DFT results

formula  system  functional  remark  result
melt-quenched amorphous Sc40O60  point defect Li_i, site average  r2SCAN  the same calculation in HSE06 failed its lab check; a learned potential made the glass  (+/0) thermodynamic transition level above the valence band edge 4.04 eV
melt-quenched amorphous Hf33.33O66.67  point defect Yb_Hf, site average  HSE06  this method failed its lab check; a learned potential made the glass  (0/-) thermodynamic transition level above the valence band edge 0.93 eV; (0/-) thermodynamic transition level below the conduction band edge 4.69 eV; (-/2-) thermodynamic transition level above the valence band edge 4.93 eV; (-/2-) thermodynamic transition level below the conduction band edge 0.69 eV
melt-quenched amorphous Zr33.33O66.67  point defect Cu_i, site average  HSE06  this method failed its lab check; a learned potential made the glass  (0/-) thermodynamic transition level above the valence band edge 4.05 eV; (0/-) thermodynamic transition level below the conduction band edge 1.15 eV; (+/-) thermodynamic transition level above the valence band edge 4.28 eV; (+/-) thermodynamic transition level below the conduction band edge 0.93 eV
amorphous InGaZnO4  Ir on Ga's site, mean over sites  r2SCAN  the same calculation in HSE06 failed its lab check; a learned potential made the glass  (2+/+) thermodynamic transition level above the valence band edge 0.58 eV; (+/0) thermodynamic transition level above the valence band edge 1.36 eV; (0/-) thermodynamic transition level above the valence band edge 2.36 eV; (-/2-) thermodynamic transition level above the valence band edge 2.36 eV; (0/2-) thermodynamic transition level above the valence band edge 2.40 eV